First-principles data

Within LDA, As substituting for Se in a sheet of VSe2 (1 in 24) (remark: doubtful) is found to have an electron work function of 5.7 eV.
A (11-20) surface slab of MgScIr2Ga2 (around 9 Å in thickness) was studied in HSE, where its electron work function equals 4.4 eV.
Within HSE, orthorhombic ZrSbSe (100) (space group Immm) (film 9.4 angstroms in thickness) is found to have an electron work function of 4.0 eV.
Within vdW-DF2, tetragonal La2AsTe (110) (space group P4/mmm) (film 9.4 angstroms in thickness) (remark: doubtful) is found to have an electron work function of 3.2 eV.